PET-MAD-S 1.6 (machine-learned potential) run on tetragonal PbSn4Se5 in I4/mmm, #139, +0.8% biaxial strain parallel to (001) finished: energy relative to the unstrained structure = 1.377 meV per atom, mean in-plane normal stress in the tension-positive convention = 0.967 GPa
SevenNet-l3i5 (machine-learned potential) run on monoclinic NaFeO2 in C2/m, #12, +1.6% biaxial strain parallel to (100) finished: energy relative to the unstrained structure = 3.469 meV per atom, mean in-plane normal stress in the tension-positive convention = 3.065 GPa
PET-MAD-S 1.6 (machine-learned potential) run on orthorhombic ordered CsCl0.25Br0.75 in Cmmm, #65, -1.5% biaxial strain parallel to (001) finished: energy relative to the unstrained structure = 2.029 meV per atom, mean in-plane normal stress in the tension-positive convention = -0.563 GPa
PET-MAD-S 1.6 (machine-learned potential) run on orthorhombic ordered Ta0.25Nb0.75C in Pmm2, #25, +3.6% biaxial strain parallel to (100) finished: energy relative to the unstrained structure = 49.59 meV per atom, mean in-plane normal stress in the tension-positive convention = 18.49 GPa
rigid-ion Morse (force field) run on MnZrO3 in R3c, -3% biaxial strain in the (0001) plane finished: energy relative to the unstrained structure = 19.02 meV per atom, mean in-plane normal stress in the tension-positive convention = -8.364 GPa
MACE-MPA-0 (machine-learned potential) run on trigonal ordered CdSe0.25Te0.75 in P3m1, #156, +1% biaxial strain parallel to (0001) finished: energy relative to the unstrained structure = 1.405 meV per atom, mean in-plane normal stress in the tension-positive convention = 0.633 GPa
GGA-PBEsol run on Mg2GaAl3O8 in Cm, +1.5% uniaxial strain along [010], other dimensions held finished: energy relative to the unstrained structure = 1.739 meV per atom, tension-positive uniaxial stress = 4.072 GPa
r²SCAN run on In5GaN6 in P3m1, -2% uniaxial strain along [11-20] finished: energy relative to the unstrained structure = 3.329 meV per atom, tension-positive uniaxial stress = -3.475 GPa
MACE-MPA-0 (machine-learned potential) run on monoclinic Cr3SnO8 in C2/m, #12, +0.75% biaxial strain parallel to (001) finished: energy relative to the unstrained structure = 0.832 meV per atom, mean in-plane normal stress in the tension-positive convention = 1.616 GPa
SevenNet-0 (machine-learned potential) run on monoclinic TaWMo2N2 in P2_1/m, #11, uniaxial strain ε = +3% along [100] finished: energy relative to the unstrained structure = 5.067 meV per atom, tension-positive uniaxial stress = 4.336 GPa
LDA run on PbTiO3 in P4mm, +1.2% biaxial strain in the (100) plane finished: energy relative to the unstrained structure = 1.888 meV per atom, mean in-plane normal stress in the tension-positive convention = 2.338 GPa
GGA-PBEsol run on orthorhombic SrPbTi2O6 in Pmm2, #25, [001]–[100] shear strain: +4.5% finished: energy relative to the unstrained structure = 5.681 meV per atom, τ_shear = 3.481 GPa
PBE+D3 run on cuprite Cu2O, uniaxial strain ε = +3% along [111] finished: energy relative to the unstrained structure = 0.119 meV per atom, tension-positive uniaxial stress = -0.022 GPa
GGA-PBEsol run on monoclinic AgGaSeTe in Cc, #9, -1.2% biaxial strain parallel to (001) finished: energy relative to the unstrained structure = 1.389 meV per atom, mean in-plane normal stress in the tension-positive convention = -0.660 GPa
GFN1-xTB (tight binding) run on trigonal InGa5As6 in P3m1, #156, uniaxial strain ε = -1% along [0001] finished: energy relative to the unstrained structure = 0.842 meV per atom, tension-positive uniaxial stress = -1.098 GPa
SevenNet-l3i5 (machine-learned potential) run on rhombohedral CaB2PtO6 in R-3, #148, +0.5% biaxial strain parallel to (10-10) finished: energy relative to the unstrained structure = 0.320 meV per atom, mean in-plane normal stress in the tension-positive convention = 0.926 GPa